Simulation summary

crystal & symmetry & case & theory & remark & result & measured \\
\hline
α-cristobalite SiO$_2$(101) with 4.9 Q³ silanols/nm² & - & C atom (in C2H6AlO3; bonded to 3 H and Al) of the adsorbed product of the step O-AlMe2* + O3 → O-AlMe(CH2-OOOH)* (earlier: AlMe3 monomer binds at O-H and loses Me as CH4), coverage = 0.61/nm2 & r²SCAN ΔSCF on r²SCAN+rVV10 geometries & not checked against measurements; the product may have lower forms & ΔE$_B$(C 1s) relative to gaseous Me3Al (reference C bound to 3 H and Al) -0.08 eV; C 1s core-level shift in the initial-state approximation, referenced to C bonded to 3 H and Al in gaseous Al(CH3)3 0.59 eV; final-state (screening) part of the C 1s shift (relative to C bonded to 3 H and Al in gaseous AlMe3) -0.67 eV & - \\
hydrogenated a-SiC containing 42 atom % H (Si$_{40}$C$_{44}$H$_{60}$ supercell) & - & reaction Si-H + NH3 → Si-NH2 + H2 of one molecule with one Si-H bond, at one 1.49 Å bond picked for a low transition state, with the attacked Si bonded to 1 H and 3 C, and the leaving H to 1 Si, in the product & r²SCAN+rVV10 & the glass is a bond-switching model & d(Si–N) between the attacked atom and the N from the molecule 1.72 Å & - \\
gaseous RuCl3(NH2) & - & name: amidotrichlororuthenium & PBE0-D3(BJ)//ωB97X-D3(BJ) & - & singlet–triplet electronic energy gap (E$_T$ − E$_S$) 0.19 eV & - \\
O interstitial defect in amorphous InGaZnO$_4$ & - & site where it relaxes to a peroxide ion in the 0 charge state, one O coordinated to Ga at 1.95 and 2.16 Å, the other to Zn at 1.99 Å and Ga at 2.03 Å, Fermi level at the CBM, relative to ½O$_2$ & HSE06 (relaxed in HSE06) & a learned potential made the glass; not checked against measurements, and a related check on crystals missed; one site in one model & ΔE$_f$ (charge 0) 0.45 eV & - \\
nickel disilicide (NiSi$_2$) & #225 & (221) slab, outer planes as cut: Si2/Ni/Si2/Ni at depths of 0.0/0.5/0.9/1.4 Å & r²SCAN+rVV10//rev-vdW-DF2 & not checked against measurements & work function φ 5.03 eV & NiSi2 (Fm-3m): work function = 5.03 eV \\
single gas-phase pair of neutral S and Os atoms & - & lowest state found, a positive value means Os is the positive end of the dipole & scalar-relativistic r²SCAN & - & dipole at 0.7 Å internuclear separation -0.45 D; dipole at 0.8 Å internuclear separation 1.25 D; dipole at 0.9 Å internuclear separation 2.54 D; dipole at 1 Å internuclear separation -1.60 D; dipole at 1.1 Å internuclear separation -0.76 D; dipole at 1.2 Å internuclear separation -1.13 D & - \\
the gas-phase reaction BMe2(OiPr) → BHMe2 + Me2CO & - & - & ωB97M(2)//PBE0-D3(BJ) & not checked against measurements & reaction enthalpy ΔH$_r$ at T = 298 K 194.5 kJ/mol & - \\
cubic boron nitride & - & W$_\text{i}$ migration, path: the lowest for long-range travel, charge +2 & HSE06 hybrid DFT & a rival form or path lies close; not checked against measurements & lowest principal component of the activation elastic dipole tensor, transition state minus the orientation average of the ground state (positive if the crystal expands) -11.3 eV; intermediate principal value of the saddle-point elastic dipole tensor relative to the orientation-averaged ground state (positive = expansive) -7.6 eV; largest principal value of the saddle-point elastic dipole tensor relative to the orientationally averaged ground-state dipole tensor (positive for lattice expansion) 3.4 eV & - \\
amorphous multicomponent oxide with In, Ga and Zn cations in a mole ratio of 1:1:4 & - & Zn atom (bonded to 4 O; 3.43 Å from the defect) at an O vacancy holding one H (charge +1; as H on metal; the missing O was bonded to 4 Zn; nearest metals Zn at 2.1 Å, Zn at 2.3 Å, Zn at 2.4 Å, Zn at 2.6 Å and Zn at 3.3 Å) & r2SCAN meta-GGA & not checked against measurements; a learned potential made the glass; includes a lasting rearrangement of the glass; without the cell's charged background, about 0.2 eV higher per unit of positive charge; with the core hole its sign may differ & initial-state ΔBE(Zn 1s) vs. the Zn mean in the defect-free film 0.34 eV; initial-state zinc 1s core-electron binding energy minus that of the same atom without the defect 0.04 eV & - \\
N occupying the oxygen site in amorphous 3:2:1 In-Ga-Zn oxide & - & 3-fold O site, pre-defect distances 1.85/1.88 Å to Ga and 2.20 Å to In & r2SCAN meta-GGA & a learned potential made the glass; not checked against measurements, and a related check on crystals missed; one site in one model & E(+1/-1) - E$_{VBM}$ 0.87 eV & - \\
reactant complex of the gas-phase reaction Ru(tmm)(CO)2 + Si(OH)(NH2)3 → RuH(OSi(NH2)3)(tmm)(CO)2 & - & singlet; second reactant: a molecular model of a silanol on nitride; surface modeled: silicon nitride; tmm: trimethylenemethane & ωB97M-V//ωB97X-D3(BJ) & not checked against measurements & H(298 K) − ΣH(free reactants, 298 K) -129.3 kJ/mol & - \\
bare NiSi(010), in the setting Pnma, whose b is the shortest axis & - & Si atom (in ClSi; bonded to Cl, and to Ni and 2 Si of the surface) of reacted SiCl2 (split into ClSi (on Ni and Si) and Cl (on Si)), coverage 0.89 per nm² & RPBE ΔSCF on r²SCAN+rVV10 geometries & its lab check passed, but had no case like this; the thin slab distorts; the surface is metastable, as it has a lower form; other products may be lower & Si 2p3/2 core-level binding energy (CLBE, Fermi-level reference, aligned to one measured peak) 99.80 eV; Si 2p3/2 relative binding energy (substrate line set to zero) 0.12 eV & - \\
HZO (HfZrO$_4$) & #7 & Pt incorporated on the Hf sublattice (Pt$_\text{Hf}$), total spin moment of 0 μB in the 0 charge state and 1 μB in the -1 charge state & HSE06 hybrid DFT & the host also self-traps holes; such energies were too low in their lab check & vertical transition energy for radiative hole capture, initial charge state -1 1.32 eV; vertical hole photoionization energy of the defect in charge state 0 4.73 eV & - \\
the reaction AlH(Cp)* → Al(Cp)* + H* on Al/Sc-terminated Al3Sc(111) & - & - & RPBE//rev-vdW-DF2 & this method puts whole depositions too far uphill & reaction energy for separately adsorbed reactants and products -0.23 eV & - \\
OH-terminated amorphous Al$_2$O$_3$ (7.2 OH nm⁻²) & - & reaction O-H* + Ru(tmm)(CO)3 → O-Ru(CO)3(tmm·H)* (Ru(tmm)(CO)3 = tricarbonyl(trimethylenemethane)ruthenium) at a full inhibitor layer of acetylacetone (enol) (bound by Hacac + OH* → C5H7O2* + H2O; 3.6 per nm²), 1.11 nm² of surface per supercell & optB88-vdW//r²SCAN+rVV10 & not checked against measurements; a higher saddle may lie on the way; a surface atom is drawn up, over an unknown barrier; an unconfirmed saddle; one patch of a glass that a learned potential made; the slab has a lower form & transition-state energy relative to the separated reactants 1.74 eV; activation energy from the adsorbed state 2.47 eV; inhibitor-induced shift in transition-state energy (inhibited minus uninhibited surface, each at its best site) 1.35 eV & - \\
abstraction reaction MoF$_6$ + SiCl$_3$ → MoF$_5$ + SiCl$_3$F in the gas phase & - & - & ωB97X-D3(BJ) & - & Mo–F interatomic distance for the bond that reacts in the first reactant 1.82 Å; Mayer bond order (MBO) of the reactive Mo–F bond in the first reactant 0.97; Hirshfeld atomic charge on molybdenum in reactant 1 1.15 e & - \\
elementary step N$_2$H$_4$* + * → NH$_2$NH* + H* on Ir(211) & - & - & rev-vdW-DF2 & not checked against measurements & reaction energy for separately adsorbed reactants and products -0.53 eV & - \\
bare (001) surface of monoclinic HfO$_2$ & - & surface Hf atom (bonded to 6 O; 0.9 Å below the adsorbate-free surface's top heavy atom) beside reacted HCl (split into Cl (on Hf) and H (on O)), coverage = 0.95/nm2 & r²SCAN ΔSCF on r²SCAN+rVV10 geometries & its lab check passed, but had no case like this; the surface is metastable, as it has a lower form; its calibration, in a metal, may not carry over; other products may be lower; less sure for a transition metal in a compound & Hf 4f7/2 binding energy (referenced to the vacuum level of the adsorbate-free surface, calibrated to one measured line) 22.15 eV & - \\
the aqueous cleavage of the Si-O bond of Si-OH at a corner of the cage Si4O6, whose other corners bear H (a cluster model of SiO2) by HF2⁻ & - & 3 further explicit waters, etchant at 1 mol/L, associative path & ωB97M-V/C-PCM//B3LYP-D4 & this method missed its lab check & ΔG of the reactant complex vs. separated reactants (25 °C) 14.6 kJ/mol; G$_{rel}$ of the Si–F bond-forming, H-transfer transition state TS1 (25 °C, zero at separated reactants) 37.3 kJ/mol; Gibbs energy change from the separated reactants to the first intermediate (adduct) at 25 °C 9.8 kJ/mol; Gibbs free energy of TS2 (Si–O bond formation with H transfer) relative to the separated reactants at 25 °C 23.4 kJ/mol; relative free energy at 25 °C of the adduct formed as the second intermediate, with the sum of the isolated reactants set to zero 9.9 kJ/mol; Gibbs free energy of TS3 (Si-O bond cleavage and H transfer) relative to the separated reactants at 25 °C 23.6 kJ/mol & - \\
unimolecular gas-phase decomposition of P(SH)$_2$ to P(SH) + SH & - & - & r²SCAN-D4//ωB97X-D3(BJ) & not checked against measurements; a ground state's spin is unsure & dissociation energy at 0 K 2.75 eV & - \\
pristine Ru(0001) & - & reaction HfCl4 → HfCl3* + Cl* at a full inhibitor layer of butylphosphonic acid (bound by BuPO3H2 → PC4H10O3* + ½ H2; 5.7 per nm²), surface cell area 1.57 nm², p = 10 Pa & transition-state theory on r²SCAN+rVV10 & not checked against measurements; a higher saddle may lie on the way; an inhibitor lifts off the surface, over an unknown barrier; from a constrained structure, not a true saddle; includes a rearrangement of the surface; the inhibitors move aside, over an unknown barrier; the reference layer relaxed to a lower form; with estimated vibrations & log10(net TOF / s⁻¹) at 150 °C, without competing reactions -24.3; log10(net TOF / s⁻¹) at 250 °C, without competing reactions -19.8; log10(net TOF / s⁻¹) at 350 °C, without competing reactions -16.7 & - \\
amorphous Ga-Zn-O with Ga:Zn = 2:1 & - & Ga atom (with a share of the trapped electrons; neighbours O at 1.86, 1.86 and 2.10 Å; nearest metal Ga at 2.38 Å; 2.36 Å from the defect) at interstitial H (charge -1; as a hydroxyl; nearest metals Ga at 2.4 Å, Ga at 2.4 Å, Ga at 2.5 Å, Ga at 2.5 Å and Ga at 2.6 Å) & r²SCAN ΔSCF & not checked against measurements; a learned potential made the glass; metals trap two of the electrons, and in HSE06 such forms are almost never as stable as charge +1; without the cell's charged background, about 0.2 eV higher per unit of positive charge & ΔBE(Ga 2p) relative to the Ga mean in the defect-free film -0.19 eV & - \\
fluorite-type CoSi2 & Fm-3m & Zr on Co's site & DFT (PBEsol) & not checked against measurements & algebraically smallest eigenvalue of P$_{ij}$, the elastic dipole tensor (positive if the crystal expands) 6.1 eV; P$_2$, elastic dipole tensor eigenvalue with P$_1$ ≤ P$_2$ ≤ P$_3$ (positive for expansion) 26.6 eV; maximum eigenvalue of the elastic dipole tensor P$_{ij}$ (positive = expansive) 26.6 eV & - \\
reaction Al(C2H5)(Cp)* → Al(C2H5)* + (Cp)* on Al/Ir-terminated IrAl(110) & - & - & harmonic transition-state theory on rev-vdW-DF2 & this method missed its lab check on barriers; the barrier may be too low, as DFT didn't follow the whole path & log10 of the rate constant of the forward reaction in s⁻¹ at 200 °C 0.2; log10 of the rate constant of the forward reaction in s⁻¹ at 300 °C 2.5; log10 of the rate constant of the forward reaction in s⁻¹ at 400 °C 4.1; log₁₀(k_−1/s⁻¹), reverse step, per site with θ = 1 for each reacting adsorbate, T = 300 °C 2.9 & - \\
amorphous Ta2O5 with 4.7 OH per nm² & - & reaction AcOH → OAc* + H* (by O-H scission; AcOH = acetic acid), 1.27 nm² cell & rev-vdW-DF2//r²SCAN+rVV10 & not checked against measurements; one patch of a glass that a learned potential made; the slab has a lower form & reaction energy to the adsorbed products, relative to the separated reactants -1.16 eV & - \\
the aqueous equilibrium [GaF5]²⁻ + F⁻ ⇌ [GaF6]³⁻ & - & - & PBE0-D3(BJ)/SMD//B3LYP-D4 with no outer waters & the same calculation in ωB97M-V/SMD missed its lab check; the method's mean absolute error on like measurements is 8.8 log units & binding constant expressed as log10 K at 25 °C 2.5 & - \\
β-Si3N4(0001) with 6.0 OH and 6.0 NH per nm², carrying the product of Ru(dmbd)(CO)3 → Ru(dmbd)(CO)2* + CO & - & reaction Ru(dmbd)(CO)2* + H2 → Ru(dmbd)(CO)(H2)* + CO, surface cell area 1.50 nm², p = 10 Pa & transition-state theory on r²SCAN+rVV10 & not checked against measurements; the adsorbed and transition states count from slightly different forms of the surface; the reference surface relaxed to a lower form; the slab has a lower form & lg(A/s⁻¹) for the forward reaction of the adsorbed reactant, T = 250 °C 11.0; log10 k$_{fwd}$ (k$_{fwd}$ in s⁻¹, adsorbed reactant) at 250 °C -4.9 & - \\
gas-phase dissociation GaPhCl2 → GaCl2 + Ph & - & - & r²SCAN-D4//ωB97X-D3(BJ) & not checked against measurements & dissociation energy at 0 K 3.41 eV & - \\
otherwise H-covered 4H-SiC(11-20) & - & reaction SiH4(g) → SiH3* + H* (dissociative adsorption; SiH3 goes to the C atom and H to the Si atom) at two bonded surface atoms (bare Si and bare C), 1.07 nm² cell & transition-state theory on ωB97M-V//r²SCAN+rVV10 & r2SCAN+rVV10 missed its lab check on barriers & log10 of the number of barrier crossings per second per free site from the gas at 1 Torr, 1100 °C 3.1; log10 of the number of barrier crossings per second per free site from the gas at 1 Torr, 1350 °C 3.1; log10 of the number of barrier crossings per second per free site from the gas at 1 Torr, 1600 °C 3.1; log10(k/s⁻¹) from the adsorbed state at 1100 °C 10.9 & - \\
Al3 Ru2 & #139 & ruthenium atoms randomly occupying aluminum lattice sites, 3.0 defects per 100 lattice sites, i.e. 5% of the Al sublattice & LDA on PBEsol geometries & run without spin, though such a defect may be magnetic & Fermi-level DOS per atom 0.41 states/(eV atom) & - \\
single gas-phase pair of neutral V and Lu atoms & - & interaction energy as a fraction of the bare internuclear repulsion, lowest state identified & scalar-relativistic r²SCAN & not checked against measurements; r2SCAN's free V atom has a configuration that isn't the lowest in CCSD(T) & interatomic screening function at 1.6 Å separation 0.000368; interatomic screening function at 1.8 Å separation 9.91e-05; interatomic screening function at 2 Å separation -2.51e-05; interatomic screening function at 2.2 Å separation -0.000121 & - \\
gaseous carbonyl sulfide (COS) & - & C atom (bonded to O and S), free gas-phase molecule & HSE06 ΔSCF on r²SCAN+rVV10 geometries & - & C 1s BE (vs. E$_{vac}$, one-point calibration to experiment) 295.68 eV; shift in C 1s core ionisation energy relative to carbon attached to 4 H in CH$_4$ gas 4.84 eV & - \\